crystal & symmetry & system & functional & result \\
\hline
CdClI & P2₁/m, no. 11 & sheet, layer count 3 & rVV10 & cleavage energy 0.24 J/m2 \\
K2MnH6 & Fm-3m & (110) surface, 8.6 Å film & DFT-PBEsol & net magnetic moment 0.33 μB/atom \\